DFT results

When a self-trapped electron in CaY2S4 [Pnma] is calculated with r2SCAN (remark: no self-trapped carrier was found), the polaron binding energy is 0.00 eV.

We ran r2SCAN on hole self-trapping in InSiO3 [#162] and found that its polaron binding energy is 0.32 eV, its height of the level above the top of the valence band is 1.31 eV and its distortion energy E_dist is 0.99 eV.